With DD-RSH-CAM, we obtain for S on the Si site (S<sub>Si</sub>) in C40 MoSi<sub>2</sub> (remark: this charge state isn't settled) a distance from the S atom to its nearest neighbour, Mo (charge +2) of 2.50 Å, a displacement of the S atom from the lattice site (charge +2) of 0.02 Å, a distance from the S atom to its nearest neighbour, Mo (charge 0) of 2.42 Å, a displacement of the S atom from the lattice site (charge 0) of 0.24 Å, a distance from the S atom to its nearest neighbour, Mo (charge -2) of 2.39 Å and a displacement of the S atom from the lattice site (charge -2) of 0.35 Å.